First-principles data

(101) surface of α-cristobalite SiO$_{2}$ with 4.9 single Si-OH groups per nm², MoOCl4 adsorbed, cell footprint 1.63 nm², gas pressure set to 10 Pa by transition-state theory on HSE06-D3(BJ)//r2SCAN+rVV10 (remark: not checked against measurements) → log10 of the equilibrium site occupancy (fraction of sites) by the intact molecule at 250 °C, neglecting reactions -4.7